Computed values

Calculations on intermetallic V₄AlSn in Cmmm, orthorhombic with r2SCAN meta-GGA yield a density of 6.32 g/cm³, an energy above competing phases of 31 meV/atom, a cohesive energy of 4.45 eV/atom and a states at Fermi level of 0.82 per eV per atom.